Ta7Nb (space group I4/mmm), Zr substituting for Ta (site 1 of 3), 3.57% Zr | PBEsol | density of states within about 0.4 eV of the Fermi level 1.355 states/eV per atom
monoclinic K2 Sb1 Sc1 Te4 (space group P2/m) | LDA | theoretical band gap 1.1 eV